First-principles data

Calculations on HfSiGe₅C₇ (space group Cm) with r²SCAN yield an atomic volume of 12 Å3/atom.